{"compound": "MgP8N14", "space_group": "Cmcm", "method": "r²SCAN", "shortest P–N bond length [angstrom]": 1.55, "shortest Mg–N bond length [angstrom]": 2.25}
{"compound": "Rb3NpO4", "space_group": "P2/c", "method": "r²SCAN+U", "μ_0M_s [T]": 0.15}
{"compound": "MgGa", "space_group": "P4/mmm", "method": "r²SCAN", "ε′(633 nm)": -9.2, "imaginary dielectric function ε2(633 nm)": 12}
{"compound": "Nb3Al2C", "space_group": "P4132", "method": "r²SCAN", "volume-normalised absorption cross-section of a small spherical particle in water over 400–700 nm [μm²/μm³]": 12, "volume-normalised absorption cross-section of a small spherical particle in water over 700–1350 nm [μm²/μm³]": 3.8}
{"compound": "PtAu2Sn8", "space_group": "C2/m", "method": "r²SCAN", "reflectivity (450 nm) [%]": 76, "reflectivity (550 nm) [%]": 76, "reflectivity (633 nm) [%]": 77, "reflectivity (650 nm) [%]": 77}
{"compound": "NaCa2MnCl8", "space_group": "P2/m", "method": "r²SCAN+U+rVV10", "effective electron mass in the b direction [mₑ]": 9.3}
{"compound": "TaPtGe", "space_group": "Pnma", "method": "r²SCAN", "bare conduction-electron plasma energy Ep [eV]": 2.96, "lowest unscreened intraband plasma energy over electric-field directions [eV]": 2.59, "lowest plasmon energy [eV]": 21.55, "solar absorptance αs (opaque) [%]": 49, "daylight transmittance of a 10 nm film [%]": 25, "hyperbolic spectral bandwidth Δ(ħω) [eV]": 0.00}
{"compound": "TiPd9Cu2", "space_group": "P4/mmm", "method": "r²SCAN", "theoretical band gap Eg [eV]": 0.00}
{"compound": "Li5PtO5", "space_group": "C2/m", "method": "r²SCAN", "Curie temp. [K]": 138, "TMF [K]": 336, "Weiss temperature [K]": 336, "energy span of the magnon dispersion [meV]": 382}
{"compound": "RaIn2O4", "space_group": "P21/m", "method": "r²SCAN", "⟨V_Bader⟩(Ra) [Å^3]": 29.2, "⟨V_Bader⟩(In) [Å^3]": 11.9, "⟨V_Bader⟩(O) [Å^3]": 15.2}
{"compound": "CrNpO4(OH)2", "space_group": "P-1", "method": "r²SCAN", "Cr magnetic moment [μ_B]": 2.25, "Np magnetic moment [μ_B]": 0.36}
{"compound": "Ra2CuPoO6", "space_group": "I4/mmm", "method": "r²SCAN+U", "theoretical band gap Eg [eV]": 0.27}
{"compound": "AgHg2InS4", "space_group": "Cm", "method": "r²SCAN+rVV10", "EFG Vzz (Ag) [×10²¹ V/m²]": 4.93, "Ag-site field-gradient asymmetry parameter": 0.04, "EFG Vzz (In) [×10²¹ V/m²]": -8.36, "In-site field-gradient asymmetry parameter": 0.01, "In quadrupolar coupling constant CQ (absolute value) [MHz]": 156, "highest NQR transition frequency for In [MHz]": 26.0}
{"compound": "HfZrRhCu", "space_group": "Amm2", "method": "r²SCAN", "absorptive part of the interband relative permittivity at 3 eV": 14, "absorptive part of the interband relative permittivity at 5 eV": 10}
{"compound": "CsRb3Ag2P2", "space_group": "Pm", "method": "r²SCAN+SOC", "energy separation of the spin-split valence bands [meV]": 0.00, "spin splitting of the conduction band [meV]": 0.00, "spin-splitting parameter α of the conduction band [eV Å]": 0.11}
{"compound": "C11H14ClNO", "space_group": "P-1", "method": "r²SCAN+rVV10", "mh* (12° from b) [mₑ]": 2.9, "hole eff. mass (12° from c) [mₑ]": 6.7, "effective mass of holes at 2° to the bc-plane normal [mₑ]": 40}
{"compound": "Ba8RhAu2In", "space_group": "P2/m", "method": "r²SCAN", "per-atom electron population of the occupied Ba(5p) states": 6.0, "EF-referenced center of mass of the occupied Ba 5p partial DOS [eV]": -14.46, "per-atom electron population of the occupied Rh(4d) states": 9.1, "EF-referenced center of mass of the occupied Rh 4d partial DOS [eV]": -1.89, "per-atom electron population of the occupied Au(5d) states": 9.9, "EF-referenced center of mass of the occupied Au 5d partial DOS [eV]": -4.84}
{"compound": "Co2FeGa", "space_group": "P4/mmm", "method": "r²SCAN", "volume dependence of the magnetic moment, ∂ln m/∂ln V": 0.54, "bulk modulus under hydrostatic loading [GPa]": 184}
{"compound": "MgPdZn6", "space_group": "C2/m", "method": "r²SCAN", "absorptive part of the interband relative permittivity at 0.5 eV": 64, "absorptive part of the interband relative permittivity at 0.75 eV": 52, "absorptive part of the interband relative permittivity at 1 eV": 50, "absorptive part of the interband relative permittivity at 1.25 eV": 33, "absorptive part of the interband relative permittivity at 1.5 eV": 27, "absorptive part of the interband relative permittivity at 2 eV": 28}
{"compound": "Rh3S4", "space_group": "Fd-3m", "method": "r²SCAN", "absorptive part of the interband relative permittivity at 3 eV": 11, "absorptive part of the interband relative permittivity at 5 eV": 7.6}
{"compound": "Ta6NiAl2", "space_group": "P-62m", "method": "r²SCAN", "E_form [eV atom⁻¹]": -0.21}
{"compound": "La(BF4)3", "space_group": "P63/m", "method": "r²SCAN", "V/N [Å3/atom]": 13.2}
{"compound": "Mg2MnO4", "space_group": "P4122", "method": "r²SCAN+U", "TMF [K]": 43, "Weiss temperature [K]": 43, "energy span of the magnon dispersion [meV]": 14, "spin wave stiffness parameter Dsw [meV Å²]": 0.42, "exchange stiffness constant [pJ/m]": 0.01}
{"compound": "Cm(OH)2Cl", "space_group": "P21/m", "method": "r²SCAN", "theoretical band gap Eg [eV]": 4.42}
{"compound": "Bi14CrO24", "space_group": "P1", "method": "r²SCAN", "shortest Cr–O bond length [angstrom]": 1.64, "shortest Bi–O bond length [angstrom]": 2.08}
{"compound": "ZrMn4P2", "space_group": "P42/mnm", "method": "r²SCAN", "absorptive part of the interband relative permittivity at 3 eV": 14, "absorptive part of the interband relative permittivity at 5 eV": 10}
{"compound": "AgPuI4", "space_group": "P2/m", "method": "r²SCAN+rVV10", "magnitude of the Pu spin magnetic moment with spin-orbit coupling [μ_B]": 4.74}
{"compound": "LiAgTcCl6", "space_group": "P-31c", "method": "r²SCAN", "highest NQR transition frequency for Tc [MHz]": 0.044, "EFG Vzz (Cl) [×10²¹ V/m²]": 15.4, "Cl-site field-gradient asymmetry parameter": 0.41, "Cl quadrupolar coupling constant CQ (absolute value) [MHz]": 30.4, "highest NQR transition frequency for Cl [MHz]": 15.6}
{"compound": "Ca3MgIn4", "space_group": "P4/mmm", "method": "r²SCAN", "shear modulus [GPa]": 21.2, "Young modulus [GPa]": 54.1, "Poisson's coefficient ν": 0.27, "density [g/cm³]": 4.69, "bulk modulus under hydrostatic loading [GPa]": 39.8, "AU": 2.3}
{"compound": "nickel disulfide", "space_group": "R-3m", "method": "r²SCAN+rVV10", "per-atom electron population of the occupied Ni(3d) states": 8.4, "EF-referenced center of mass of the occupied Ni 3d partial DOS [eV]": -3.37, "per-atom electron population of the occupied S(3p) states": 4.4, "EF-referenced center of mass of the occupied S 3p partial DOS [eV]": -3.81}
{"compound": "LaMgRuIn3", "space_group": "Pmma", "method": "r²SCAN", "density of electronic states at εF [per eV per atom]": 0.50}
{"compound": "C18H17N3O2", "space_group": "P-1", "method": "r²SCAN+rVV10", "Bader partial charge averaged over C sites [e]": 0.10, "Bader partial charge averaged over H sites [e]": 0.06, "Bader partial charge averaged over O sites [e]": -0.51, "Bader partial charge averaged over N sites [e]": -0.61}